DFT results

[DFT-r2SCAN] Ti2NbRh2Al5 (P4/mbm): resistivity times mean free path along worst axis = 48.1 ×10⁻¹⁶ Ω m²
[DFT-r2SCAN] Y3Ga3AlGe2 (P-62m): resistivity times mean free path along worst axis = 37.1 ×10⁻¹⁶ Ω m²
[DFT-r2SCAN] Zr2TiAg2 (Cmmm): resistivity times mean free path along worst axis = 22.4 ×10⁻¹⁶ Ω m²
[DFT-r2SCAN] Y2Co3AlGe4 (P-4m2): resistivity times mean free path along worst axis = 65.0 ×10⁻¹⁶ Ω m², spin polarisation of current = 20 %
[DFT-r2SCAN] Sr3Ir4Zn2 (C2/m): resistivity times mean free path along worst axis = 64.2 ×10⁻¹⁶ Ω m²
[DFT-r2SCAN] Zr2CoGa3 (P63/mmc): resistivity times mean free path along worst axis = 27.2 ×10⁻¹⁶ Ω m², spin polarisation of current = 40 %
[DFT-r2SCAN] BaRh2In2 (Fddd): resistivity times mean free path along worst axis = 221 ×10⁻¹⁶ Ω m²
[r2SCAN+rVV10] Y3Se2 (R-3m): resistivity times mean free path along worst axis = 30.8 ×10⁻¹⁶ Ω m², spin polarisation of current = 32 %